First-principles data

formula	symmetry	system	method	remark	result
LaAg3Sb2	P-3m1	-	r2SCAN	-	energy of formation -0.50 eV/atom
rhombohedral Cd3ZnSTe3 (11-20) surface	R3m, rhombohedral	11.0 Å thin film	LDA	-	ionization energy 5.53 eV
tetragonal YRe4Si2	P42/mnm, tetragonal	-	r2SCAN	-	density of states within about 0.4 eV of the Fermi level 0.443 states/eV per atom
hexagonal Ca3Mg4 (0001) surface	P63/m, hexagonal	13.6 Å thin film	PBEsol	-	surface energy 0.58 J/m2
FeAsTe	P21/c	(110) surface, 8.2 Å film	WC	doubtful: it includes the strain energy of another functional's geometry	surface energy 1.70 J/m2
hexagonal YTlSSe (11-20) surface	P63mc, hexagonal	8.0 Å thin film	HISS	doubtful: it includes the strain energy of another functional's geometry	surface energy 0.59 J/m2
In4NPAs2	P-42m	S substituting for As, 1 in 8	HSE06	-	density of states within about 0.4 eV of the Fermi level 0.084 states/eV per atom
rhombohedral La2Ru3Fe	R-3m, rhombohedral	Ca incorporated on the La sublattice (Ca(La)), sublattice concentration 1/8	r2SCAN	doubtful: it includes the strain energy of another functional's geometry	substitution energy 0.64 eV
Zr2Sn	Pnma	(001) surface, 13.7 Å film	r2SCAN	-	surface energy 1.76 J/m2
monoclinic Nb3Rh7	C2/m, monoclinic	-	PBEsol	-	density of states within about 0.2 eV of the Fermi level 0.701 states/eV per atom; shear modulus (Hill average) 131.4 GPa; Young's modulus (Hill average) 339.1 GPa; Poisson's ratio (Hill average) 0.290; longitudinal speed of sound in a polycrystal 6.239 km/s; transverse speed of sound in a polycrystal 3.393 km/s
cubic Mo4Cr3WMn4Al4	P-43m, cubic	-	r2SCAN	doubtful: the cell isn't fully relaxed	volume 13.5 Å³/atom
TaMnGe	P-62m	(10-10) surface, 16.7 Å film	PBEsol+DMFT	-	largest lasting moment of a d shell in the paramagnet 2.734 μB; largest instantaneous moment of a d shell 3.107 μB